Q: What does transition-state theory on HSE06-D3(BJ)//r²SCAN+rVV10 give for the reaction O-H* + Zr(NMe2)4 → O-Zr(NMe2)3* + HNMe2 (Zr(NMe2)4 = tetrakis(dimethylamido)zirconium) at a full inhibitor layer of (dimethylamino)trimethylsilane (bound by SiMe3(NMe2) + H* → SiC3H9* + C2H7N; 2.8 per nm²) on amorphous SiO2 with 4.1 OH per 100 Å² of surface (10 Pa gas pressure, 1.45 nm² cell) (remark: not checked against measurements; one patch of a glass that a learned potential made; the slab has a lower form; with estimated vibrations)?
A: The Arrhenius activation energy of the reaction from the adsorbed state (250 °C) is 1.64 eV, the log10 of the rate constant of the reaction from the adsorbed state in s⁻¹ (250 °C) is -7.1, the log10 of the reverse rate constant in s⁻¹ (250 °C) is 5.8 and the log10 of the reaction probability per collision (250 °C) is -19.7.

Task: estimate the transition-state theory on ωB97M-V//r²SCAN+rVV10 result for the reaction N-H* + HfCp(NMe2)3 → N-Hf(C5H5)(NMe2)2* + HNMe2 (HfCp(NMe2)3 = (cyclopentadienyl)tris(dimethylamido)hafnium) at a full inhibitor layer of butanal (bound by butanal → C4H8O*; 0.9 per nm²) on amorphous Si3N4 with 4.3×10¹⁴ cm⁻² NH2 and 4.3×10¹⁴ cm⁻² NH (10 Pa gas pressure, 1.16 nm² cell) (remark: not checked against measurements; its edge-sharing tetrahedra may be unusually reactive; one patch of a glass that a learned potential made; the slab has a lower form; with estimated vibrations).
Answer: Arrhenius activation energy of the reaction from the adsorbed state (250 °C) 0.81 eV, log10 of the rate constant of the reaction from the adsorbed state in s⁻¹ (250 °C) 3.3, log10 of the reverse rate constant in s⁻¹ (250 °C) 7.3 and log10 of the reaction probability per collision (250 °C) -3.7

Q: What does transition-state theory on rev-vdW-DF2//r²SCAN+rVV10 give for the reaction MoOF4 → MoF4* + O* at a full inhibitor layer of bis(dimethylamino)dimethylsilane (bound by SiMe2(NMe2)2 → SiC4H12N* + C2H6N*; 1.3 per nm²), less one molecule per cell, on clean W(110) surface (10 Pa gas pressure, 1.48 nm² cell) (remark: not checked against measurements; with estimated vibrations)?
A: The Arrhenius activation energy of the reaction from the adsorbed state (400 °C) is 0.11 eV, the log10 of the rate constant of the reaction from the adsorbed state in s⁻¹ (400 °C) is 12.4, the log10 of the reverse rate constant in s⁻¹ (400 °C) is 6.7 and the log10 of the reaction probability per collision (400 °C) is 0.0.

Task: estimate the transition-state theory on rev-vdW-DF2//r²SCAN+rVV10 result for the reaction Ru(tmm)(CO)3 → C7H5O3Ru* + H* (by C-H scission, on the surface's metal atoms; Ru(tmm)(CO)3 = tricarbonyl(trimethylenemethane)ruthenium) on (2×2) oxygen-covered Ru(0001) surface (¼ ML in threefold hcp sites) (10 Pa gas pressure, 1.01 nm² cell) (remark: this method missed its lab check on sticking probabilities).
Answer: Arrhenius activation energy of the reaction from the adsorbed state (250 °C) 1.00 eV, log10 of the rate constant of the reaction from the adsorbed state in s⁻¹ (250 °C) 4.5, log10 of the reverse rate constant in s⁻¹ (250 °C) 9.4 and log10 of the reaction probability per collision (250 °C) 0.0

Task: estimate the transition-state theory on r²SCAN+rVV10 result for the reaction [C5H7O2]* + Hf(NMe2)4 → NMe2* + [C5H7O2]Hf(NMe2)3* (Hf(NMe2)4 = tetrakis(dimethylamido)hafnium) at a full inhibitor layer of acetylacetone (enol) (bound by Hacac → C5H7O2* + ½ H2; 3.4 per nm²) on clean TiN(100) surface (10 Pa gas pressure, 1.78 nm² cell) (remark: not checked against measurements; from a constrained structure, not a true saddle; its electronic state is in doubt; with estimated vibrations).
Answer: Arrhenius activation energy of the reaction from the adsorbed state (250 °C) 3.52 eV, log10 of the prefactor of the reaction from the adsorbed state in s⁻¹ (250 °C) 7.8 and log10 of the rate constant of the reaction from the adsorbed state in s⁻¹ (250 °C) -26.1